DFT results

| compound | symmetry | case | functional | remark | atomic volume [Å³ per atom] |
|---|---|---|---|---|---|
| Rb2V2Br5Cl | Amm2 | - | vdW-DF2 | not the ground state | 31.9 |
| ScAlN2 | P4mm | - | hybrid DFT (HSE06) | - | 9.9 |
| MgZn2S3 | P3m1 | +0.5% biaxial strain parallel to (0001) | DFT (LDA) | - | 19.8 |
| Sn2GeSi5 | P-42m | [110] axis strained uniaxially by +1.5% | DFT (r2SCAN) | - | 24.0 |
| Nb2WMo3 | Cmm2 | - | DFT-PBEsol | - | 16.0 |
| NbNi2Cu | I4/mmm | - | DFT (r2SCAN) | - | 12.4 |
| WNi2Al3 | P4/mmm | - | PET-OMat-S (machine-learned potential) | - | 13.1 |
| potassium hexafluorotantalate(V) | R-3m | - | DFT (r2SCAN) | - | 15.5 |